LDA gives ZrSn<sub>3</sub>S<sub>2</sub>Se<sub>6</sub> (P3m1, no. 156) a m<sub>h</sub>* (harmonic average over directions) of 0.499 m0.

PBEsol gives Al6P3As2Sb (C2) (+1.2% shear strain between [010] and [001]) a m<sub>h</sub>* (harmonic average over directions) of 0.273 m0, a strain energy of 0.527 meV/atom and a shear stress of 0.623 GPa.

PBE gives Ti<sub>4</sub>N<sub>4</sub>SO (Cm, no. 8) (+1.12% [001]/[010] shear strain) a m<sub>h</sub>* (harmonic average over directions) of 3.275 m0.

r2SCAN predicts that Ge<sub>2</sub>GaSbTe<sub>5</sub> (Cm, no. 8) (remark: doubtful: the gap is so narrow that the bands may be inverted) has a m<sub>h</sub>* (harmonic average over directions) of 0.158 m0.

PBE gives a sheet of Bi<sub>4</sub>SeTe<sub>5</sub> (+2% uniaxial strain along the shortest lattice vector) (remark: doubtful) a m<sub>h</sub>* (harmonic average over directions) of 0.453 m0.

PBEsol gives BaAlGaO<sub>3</sub>H<sub>2</sub> (P-62c, no. 190) a m<sub>h</sub>* (harmonic average over directions) of 1.125 m0.

revPBE+D3(BJ) gives LuGa2AlS6 (R3) a m<sub>h</sub>* (harmonic average over directions) of 1.232 m0.

rev-vdW-DF2 predicts that realgar (AsS) (+5.4% [010]/[001] shear strain) has a m<sub>h</sub>* (harmonic average over directions) of 1.203 m0, a strain energy of 3.211 meV/atom and a shear stress of 0.774 GPa.

LDA gives GaAl2B3N6 (Amm2) (remark: doubtful) a m<sub>h</sub>* (harmonic average over directions) of 0.931 m0.

r2SCAN predicts that CuAlSSe (Cc, no. 9) has a m<sub>h</sub>* (harmonic average over directions) of 0.598 m0.

PBEsol gives Sc2HfO5 (Cmc21) (-1.2% uniaxial strain along [100]) (remark: doubtful) a m<sub>h</sub>* (harmonic average over directions) of 1.196 m0.

r2SCAN gives HfO2 (Pca21) (at 5 GPa) a m<sub>h</sub>* (harmonic average over directions) of 1.938 m0.